DFT results

At the PBE+D3(BJ) level, orthorhombic HgSrPI (Pmm2, orthorhombic) (remark: without LO-TO splitting) shows a top zone-centre optical mode of 318 1/cm. At the PBE level, rhombohedral sodium neodymium sulfide NaNdS2 (R-3m, rhombohedral) ((0001)-plane biaxial strain: +0.5%) (remark: without LO-TO splitting) shows a top zone-centre optical mode of 241 1/cm. At the PBE+D3 level, NaCl-type InTe (pressurized to 1 GPa) (remark: without LO-TO splitting) shows a top zone-centre optical mode of 85 1/cm. At the r2SCAN level, tetragonal B2Te5 (I4/m, tetragonal) (remark: without LO-TO splitting) shows a top zone-centre optical mode of 644 1/cm.